DFT results

r2SCAN, with a whole hole gives Ag$_2$GaBS$_4$ (I-4) (element: B, hole: whole) a first-inflection energy of the boron K absorption edge with a full 1s core hole of 192.2 eV, a B K-edge first-peak energy with a full core hole of 192.6 eV, a σ$_{abs}$ at the first B K-edge XAS peak (FCH) of 10.739 Mb and a B K-edge XAS energy at maximum intensity, E$_{max}$ (FCH) of 192.6 eV.